- Sc2TiZn6 in #191: PBEsol S-wave velocity of the polycrystalline material 3.261 km/s, elastic-constant Debye temperature T_D 427.3 K
- ordered CdS0.25Te0.25Se0.5 in #7: SevenNet-l3i5 (machine-learned potential) S-wave velocity of the polycrystalline material 1.581 km/s, elastic-constant Debye temperature T_D 169.9 K